Simulation summary

[PBEsol on r2SCAN geometries] α-cristobalite SiO2(101) with 4.9 F per nm², then modified (O replaced by 2 F: 3.7 per nm²), recoil ejection of SiF3 from the surface, surface-normal impulse toward the vacuum on all of SiF3, linked to the slab by 1 Si–O bond, its Si located 1.02 Å below the uppermost atom, 1.63 nm² cell at 0 K (remark: not checked against measurements): frozen-atom removal energy (to take neutral SiF3 far away with every atom frozen) = 6.42 eV
[RPBE on r2SCAN geometries] ditungsten carbide (P-31m), In(i) center (remark: not checked against measurements): solution energy (against bulk In) = 8.01 eV